Crystal; Space group; System; Functional; Remark; Electron affinity [eV]
ordered PbS₀.₅Se₀.₂₅Te₀.₂₅(1 0 0) surface; C2/m, #12; 7.0 Å thick film; PBEsol; -; 4.88
Pb₃SnSe₄(1 0 0) surface; I4/mmm, #139; 15.2 Å thick film; HSE06; -; 3.60
CaP₄(0 1 0) surface; P2₁/c, #14; 5.2 Å thick film; r2SCAN+D3(BJ)-ATM; -; 4.60
BaCaCdPAs(0 1 0) surface; Cmc2₁, #36; 8.6 Å thick film; SCAN; -; 1.54
beta-strontium cyanamide(101̄0) surface; -; 5.7 Å thick film; HISS; -; 2.75
NaHgPS4; I-4; (100) surface, 15.9 Å film; HISS; doubtful: the cells may differ in a second way, such as a distortion that only some of them made, so their differences needn't come from the stated change; 2.80
Y4N2STe2; C2/m; (010) surface, 7.9 Å film; PBEsol; -; 3.02
K₅H₄F(1 0 0) surface; Immm, #71; 7.8 Å thick film; r²SCAN; -; 0.45